DFT results

amorphous SiO2 with 4.1 OH per nm², reaction O-H* + O-Ge(OH)3* → (O)2Ge(OH)2* + H2O (condensation; following O-H* + GeCl4 → O-GeCl3* + HCl and then O-GeCl3* + H2O → O-GeCl2(OH)* + HCl and then O-GeCl2(OH)* + H2O → O-GeCl(OH)2* + HCl and then O-GeCl(OH)2* + H2O → O-Ge(OH)3* + HCl; the grafted Ge is bonded to one O of the surface), 1.45 nm² cell by r²SCAN+rVV10 (remark: one patch of a glass that a learned potential made; charges from the smooth valence density) -> q_Bader(reacting H) at the TS 0.67 e, q_Bader(reacting Ge) at the TS 2.52 e
hydroxylated alpha-Al₂O₃ (0001) surface with 15.3 bridging OH groups per square nanometre, reaction O-H* + O-SiH(NMe2)2* → (O)2SiH(NMe2)* + HNMe2 (later ligand exchange; following O-H* + SiH(NMe2)3 → O-SiH(NMe2)2* + HNMe2; the grafted Si is bonded to one O of the surface), in-plane supercell area 1.37 nm² by r²SCAN+rVV10 -> net Bader charge of the reacting H atom at the saddle point 0.52 e, net Bader charge of the reacting Si atom at the saddle point 3.16 e, net Bader charge of the reacting N atom at the saddle point -1.32 e